First-principles data

Calculations on a neutral Si-on-Ge antisite (site 5 of 5) in SiGe5N8 in Pm (28-atom cell, from the pure elements) with PBEsol+D3 (remark: doubtful: it includes the strain energy of another functional's geometry) yield an E_form of -2.8 eV.

Calculations on a neutral Y monovacancy (V_Y) (site 1 of 2) in BiSn5Y8 in I-4, No. 82 (28-atom cell, chemical potentials of the pure elements) with r²SCAN yield an E_form of 2.1 eV.

Calculations on a neutral Mg monovacancy (V_Mg) in MgP2 in Pna21, No. 33 (48-atom supercell, Mg-rich conditions) with HSE (remark: doubtful: it includes the strain energy of another functional's geometry) yield an E_form of 4.3 eV.

With LDA, we obtain for a neutral Mg antisite on the Zn site (Mg_Zn) in Mg2N2Zn in C2/m, No. 12 (40-atom cell, chemical potentials of the pure elements) (remark: doubtful: it includes the strain energy of another functional's geometry) an E_form of -0.7 eV.

Calculations on a neutral In monovacancy (V_In) in Ag2InZr in Fm-3m, No. 225 (32-atom cell, chemical potentials of the pure elements) with PET-OMat-S (machine-learned potential) yield an E_form of 1.6 eV.

Calculations on a neutral Te monovacancy (V_Te) (site 2 of 3) in Ge4S2SnTe3 in Cm, No. 8 (30-atom cell, chemical potentials of the pure elements) with r²SCAN yield an E_form of 1.1 eV.

With HSE06+D3(BJ), we obtain for a neutral Se monovacancy (V_Se) (site 3 of 7) in Hf4SSe7 in Pm, No. 6 (24-atom cell, chemical potentials of the pure elements) (remark: doubtful: it includes the strain energy of another functional's geometry) an E_form of 4.7 eV.

With LDA, we obtain for a neutral N vacancy in Y4N2S2Se in C2/m (27-atom cell, from the pure elements) (remark: doubtful: it includes the strain energy of another functional's geometry) an E_form of 3.8 eV.

With GGA-PBEsol, we obtain for a neutral Al vacancy in FeAlF6 in P-31c (48-atom cell, from the pure elements) an E_form of 12.8 eV.

With r²SCAN, we obtain for the neutral In self-interstitial (In_i) in Ag6InSb in P4/mmm, No. 123 (32-atom cell, chemical potentials of the pure elements) an E_form of 2.0 eV.

Calculations on a neutral Nb interstitial in TaNbN in P-3m1 (24-atom cell, from the pure elements) with OFR2 (remark: doubtful: it includes the strain energy of another functional's geometry) yield an E_form of 8.6 eV.

With GGA-PBEsol, we obtain for a neutral Tl monovacancy (V_Tl) in NaS3Tl in Cm, No. 8 (30-atom cell, chemical potentials of the pure elements) an E_form of 1.2 eV.

With r²SCAN, we obtain for a neutral Te vacancy (site 1 of 2) in Ge4SSeTe2 in R3m (32-atom cell, from the pure elements) (remark: doubtful) an E_form of 1.9 eV.

Calculations on a neutral Al antisite on the Ga site (Al_Ga) (next to 1 As and 3 P) in Al4AsGa3P6 in R3m, No. 160 (42-atom cell, chemical potentials of the pure elements) with optPBE-vdW (remark: doubtful: it includes the strain energy of another functional's geometry) yield an E_form of -0.6 eV.

Calculations on a neutral O monovacancy (V_O) (next to 2 Ta) in K3O9ScTa2 in P-3m1, No. 164 (30-atom cell, chemical potentials of the pure elements) with vdW-DF (remark: doubtful: it includes the strain energy of another functional's geometry) yield an E_form of 0.5 eV.

With MACE-MPA-0 (machine-learned potential), we obtain for a neutral Hf monovacancy (V_Hf) in HfTiZn2 in Fm-3m, No. 225 (32-atom cell, chemical potentials of the pure elements) an E_form of 1.4 eV.

With HSE, we obtain for a neutral C monovacancy (V_C) in C2CuRb in P42/mmc, No. 131 (32-atom cell, chemical potentials of the pure elements) (remark: doubtful: it includes the strain energy of another functional's geometry) an E_form of 3.6 eV.

With GGA-PBEsol, we obtain for a neutral Al monovacancy (V_Al) in Al2BaSe2Te2 in Cccm, No. 66 (28-atom cell, chemical potentials of the pure elements) an E_form of 3.4 eV.

With GGA-PBEsol, we obtain for neutral interstitial H (H_i) in Hf10PtSb5 in C2, No. 5 (32-atom cell, chemical potentials of the pure elements) an E_form of -0.8 eV.

Calculations on a neutral Ge antisite on the Pt site (Ge_Pt) in BaGe2PtSn in I4mm, No. 107 (25-atom cell, chemical potentials of the pure elements) with TM (remark: doubtful: it includes the strain energy of another functional's geometry) yield an E_form of 1.5 eV.

Calculations on a neutral Zn monovacancy (V_Zn) (site 2 of 3) in Mg3S4Se2Zn3 in Cm, No. 8 (36-atom cell, chemical potentials of the pure elements) with GGA-PBEsol yield an E_form of 3.6 eV.

With r²SCAN, we obtain for a neutral Mg-on-Ag antisite (site 5 of 5) in Ba2MgAg7 in P-4m2 (30-atom cell, from the pure elements) an E_form of 0.3 eV.

Calculations on a neutral K monovacancy (V_K) in Bi2Cs5K in P-6m2, No. 187 (32-atom cell, chemical potentials of the pure elements) with LDA (remark: doubtful: it includes the strain energy of another functional's geometry) yield an E_form of 1.4 eV.

Calculations on a neutral Zr antisite on the Sc site (Zr_Sc) (6-fold site) in Sc2Zn2Zr3 in R3m, No. 160 (28-atom cell, chemical potentials of the pure elements) with HSE (remark: doubtful: it includes the strain energy of another functional's geometry) yield an E_form of 0.5 eV.

With GGA-PBEsol, we obtain for a neutral Cl monovacancy (V_Cl) in americium(III) chloride in P63/m, No. 176 (24-atom supercell, Cl-rich conditions) (remark: doubtful) an E_form of 1.2 eV.

With GGA-PBEsol, we obtain for a neutral Li monovacancy (V_Li) in As2BaLi2 in I4/mmm, No. 139 (45-atom cell, chemical potentials of the pure elements) (remark: doubtful) an E_form of 1.3 eV.

With HSE, we obtain for a neutral Al antisite on the Ti site (Al_Ti) in AlMo4TiW2 in R-3m, No. 166 (32-atom cell, chemical potentials of the pure elements) (remark: doubtful: it includes the strain energy of another functional's geometry) an E_form of 0.7 eV.

With r2SCAN+D3(BJ)+SOC, we obtain for a neutral Mo antisite on the Si site (Mo_Si) (next to 4 Mo, 2 Si and 4 Ta) in Mo2Si3Ta2W in C2/c, No. 15 (32-atom cell, chemical potentials of the pure elements) (remark: doubtful: it includes the strain energy of another functional's geometry) an E_form of 3.1 eV.

With r²SCAN, we obtain for a neutral Ni monovacancy (V_Ni) (site 1 of 2) in G-phase Al16Ni7Ti6 (29-atom cell, chemical potentials of the pure elements) an E_form of 1.8 eV.

With LDA, we obtain for a neutral Al monovacancy (V_Al) in AlGa2Sc2 in P4/mbm, No. 127 (30-atom cell, chemical potentials of the pure elements) (remark: doubtful: it includes the strain energy of another functional's geometry) an E_form of 2.3 eV.

With r2SCAN+rVV10, we obtain for neutral interstitial O (O_i) in Ag4Al3Ca2Zn in P-4m2, No. 115 (30-atom cell, chemical potentials of the pure elements) an E_form of -3.9 eV.

Calculations on a neutral Ge antisite on the Sn site (Ge_Sn) (next to 3 C and 1 Ge) in C5Ge3Si6Sn2 in Pm, No. 6 (32-atom cell, chemical potentials of the pure elements) with optB88-vdW (remark: doubtful: it includes the strain energy of another functional's geometry) yield an E_form of -0.8 eV.